Calculated properties

When K5NbO4Cl2 (Amm2) is calculated with r2SCAN, the magnitude of the Cl quadrupole coupling constant is 6.14 MHz and the highest pure quadrupole resonance frequency of chlorine is 3.17 MHz. We ran r2SCAN on monoclinic CsZn4(BO3)(PO4)2 (P21/m, monoclinic) and found that its magnitude of the B quadrupole coupling constant is 2.51 MHz, its highest pure quadrupole resonance frequency of boron is 1.26 MHz, its zz component of the P electric-field-gradient tensor in its principal axis system is 2.37 ×10²¹ V/m² and its asymmetry parameter of the electric field gradient at P is 0.22. When hexagonal MnTa3S8 (P63mc, hexagonal) is calculated with r2SCAN, the magnitude of the Ta quadrupole coupling constant is 997 MHz and the highest pure quadrupole resonance frequency of tantalum is 210 MHz. We ran r2SCAN on hexagonal ThCoGa (P-62m, hexagonal) and found that its magnitude of the Ga quadrupole coupling constant is 23.5 MHz and its highest pure quadrupole resonance frequency of gallium is 11.9 MHz. We ran r2SCAN on BaMgAu2 (Pnma) and found that its magnitude of the Mg quadrupole coupling constant is 3.16 MHz and its highest pure quadrupole resonance frequency of magnesium is 0.888 MHz. When monoclinic ThSe2Cl2 (C2/m, monoclinic) is calculated with r2SCAN+rVV10, the magnitude of the Cl quadrupole coupling constant is 8.02 MHz and the highest pure quadrupole resonance frequency of chlorine is 4.62 MHz. When AlZrSbO6 (P42nm) is calculated with r2SCAN, the magnitude of the Zr quadrupole coupling constant is 36.1 MHz, the highest pure quadrupole resonance frequency of zirconium is 10.6 MHz, the zz component of the Sb electric-field-gradient tensor in its principal axis system is -4.57 ×10²¹ V/m², the asymmetry parameter of the electric field gradient at Sb is 0.24, the magnitude of the Sb quadrupole coupling constant is 60.0 MHz and the highest pure quadrupole resonance frequency of antimony is 17.8 MHz. We ran r2SCAN on hexagonal Ni3Ge (P63/mmc, hexagonal) and found that its magnitude of the Ge quadrupole coupling constant is 11.1 MHz and its highest pure quadrupole resonance frequency of germanium is 1.85 MHz. We ran r2SCAN on trigonal Sr3ScNb2O9 (P-3m1, trigonal) and found that its magnitude of the Nb quadrupole coupling constant is 1.37 MHz and its highest pure quadrupole resonance frequency of niobium is 0.229 MHz. We ran r2SCAN on hexagonal CaNi3Ge2 (P63/mmc, hexagonal) and found that its magnitude of the Ge quadrupole coupling constant is 16.0 MHz and its highest pure quadrupole resonance frequency of germanium is 2.67 MHz. When orthorhombic Sr2CaSe3 (Immm, orthorhombic) is calculated with r2SCAN+rVV10, the magnitude of the Ca quadrupole coupling constant is 0.744 MHz and the highest pure quadrupole resonance frequency of calcium is 0.155 MHz. We ran r2SCAN+U on monoclinic Rb2LiNpCl6 (C2/m, monoclinic) and found that its magnitude of the Li quadrupole coupling constant is 0.013 MHz and its highest pure quadrupole resonance frequency of lithium is 0.007 MHz.